First-principles data

According to a mean-field microkinetic model on rev-vdW-DF2 (worse than guessing on published processes), thermal ALD of PtSi on Si-terminated PtSi(011) (b < a < c setting) using PtF$_{6}$ followed by SiH$_{3}$N(CH$_{3}$)$_{2}$ (doses: 10 Pa for 2 s then 100 Pa for 10 s, with 5 s purges) (remark: this model missed its lab check; some by-products' volatility is assumed; saturation is unsure, as dense layers rebuild the surface; by-products leave only because the model's crowding weakens their binding; self-limited growth, off the film's composition; not yet steady; the outcome rests on a by-product's vapour pressure, which is very unsure) has a net Pt growth per cycle (100 °C) of 0.30 atoms/nm² and a net Si growth per cycle (100 °C) of 0.00 atoms/nm².